DFT results

ZrO2(-111) (monoclinic, hydroxylated, bridging OH at 4.5 nm⁻²), surface Zr atom (bonded to 6 O, and to N of the adsorbate; 1.2 Å below the adsorbate-free surface's top heavy atom) beside the adsorbed product of the step O-Zr(C5H5)(NMe2)2* → O-Zr(C5H5)(NMeCH2)* + HNMe2 (earlier: ZrCp(NMe2)3 binds at O-H and loses NMe2 as HNMe2), coverage 0.75 per nm²
functional: r2SCAN on r2SCAN+rVV10 geometries
remark: the product may have lower forms; less sure, as electrons probably drifted into a level that the hole pulls down
Bader charge of Zr (with the core hole, counting its charge): 2.64 e